First-principles data

1. an isolated pair of neutral Sb and Pb atoms, lowest electronic state found, the interaction energy over the bare nuclei's repulsion: scalar-relativistic r²SCAN (remark: not checked against measurements; lacks spin-orbit coupling, which matters here) interatomic screening function at 1.2 Å separation 0.00300, interatomic screening function at 1.3 Å separation 0.00211, interatomic screening function at 1.4 Å separation 0.00148, interatomic screening function at 1.5 Å separation 0.00104, interatomic screening function at 1.6 Å separation 0.000717, interatomic screening function at 1.8 Å separation 0.000315